When a HfNiGe(0 1 0) slab in #62 (thickness t = 5.7 Å) is calculated with hybrid DFT (HSE06), the theoretical band gap is 0.00 eV.
When Ba5Au2O8 in #139 is calculated with r2SCAN+D3(BJ), the theoretical band gap is 1.63 eV.
We ran HSE06+D3(BJ) on Bi2As2Se4TeS in #10 and found that its theoretical band gap is 0.69 eV.
We ran HSE12s on a RbBrF2(11-20) slab in #166 (thickness t = 4.6 Å) and found that its theoretical band gap is 5.39 eV.